Simulation summary

r2SCAN ΔSCF predicts that an In atom (with a share of the trapped electrons; neighbours O at 2.09, 2.23, 2.31 and 2.59 Å; nearest metal Zn at 2.50 Å; 4.33 Å from the defect) at interstitial H (charge -1; as a hydroxyl; nearest metals Ga at 2.5 Å, Zn at 2.6 Å, Ga at 2.6 Å, In at 2.8 Å and Ga at 3.0 Å) in a-InGaZnO4 obtained at a quenching rate of 270 K ps⁻¹ (remark: not checked against measurements; a learned potential made the glass; metals trap two of the electrons, and in HSE06 such forms are almost never as stable as charge +1; includes a lasting rearrangement of the glass; without the cell's charged background, about 0.2 eV higher per unit of positive charge) has a core-level In 3d binding-energy shift (relative to its element's mean in the defect-free film) of -0.41 eV.